Calculated properties

## TlGeRuO₆ (P312, no. 149)
r2SCAN shifted to the HSE06 gap results
theoretical absorption onset energy minus bandgap: 0.16 eV
photon energy at which the direct absorption coefficient reaches 10 μm⁻¹: 2.45 eV
coefficient of direct absorption for 589 nm light: 0.00 per μm
theoretical maximum power conversion efficiency of a 0.5 μm thick solar cell from direct absorption: 16.1 %

## CrMnRuGe (F-43m)
r²SCAN results
lightness in the CIE L*a*b* color space: 75
CIELAB a*: -1
b* coordinate in CIELAB colour space: 3
colour coordinate C* (CIELAB): 3

## CaPtO₃ (Cmcm, no. 63)
r²SCAN results
B_0: 170 GPa

## TlPaF6 (R-3m)
r²SCAN results
NN Pa–F separation: 2.10 angstrom
NN Tl–F separation: 2.93 angstrom

## Tl₂ScInF₆ (R-3, no. 148)
r²SCAN results
zz component of the Tl electric-field-gradient tensor in its principal axis system: -0.38 ×10²¹ V/m²
EFG asymmetry (Tl): 0.00
zz component of the Sc electric-field-gradient tensor in its principal axis system: -0.72 ×10²¹ V/m²
EFG asymmetry (Sc): 0.00
abs(C_Q) for Sc: 3.84 MHz
maximum scandium nuclear quadrupole resonance (NQR) frequency: 0.822 MHz

## Ta₄NbGe₃ (I4/mcm, no. 140)
r²SCAN results
Ta 5d partial density of states at the Fermi level per eV per Ta atom: 0.58
Nb 4d partial density of states at the Fermi level per eV per Nb atom: 0.50
Ge 4s partial density of states at the Fermi level per eV per Ge atom: 0.013
Ge 4p partial density of states at the Fermi level per eV per Ge atom: 0.090

## PtSnO₄ (I4₁md, no. 109)
r²SCAN results
in-plane (ab) electron effective mass: 0.45 m₀
electron mass parallel to the c-axis: 0.74 m₀

## Nb₉Mn₄Ge (I4/mcm, no. 140)
r²SCAN results
theoretical energy gap: 0.00 eV

## Na3CuAs3 (C2/m)
HSE06 results
theoretical energy gap: 0.00 eV

## Ba2YFeO5 (Cmc21)
r2SCAN+U results
B_0: 75 GPa

## BaSrTeSe (R3m, no. 160)
r2SCAN+SOC results
spin-orbit splitting energy Δ_0 of the valence band: 0.68 eV
energy separation of the spin-split valence bands: 0.00 meV
spin-splitting energy ΔE (CB): 0.00 meV

## Ca3Pt4Zn4 (Immm)
r²SCAN results
lightness in the CIE L*a*b* color space: 78
CIELAB a*: 5
b* coordinate in CIELAB colour space: 0.00
colour coordinate C* (CIELAB): 5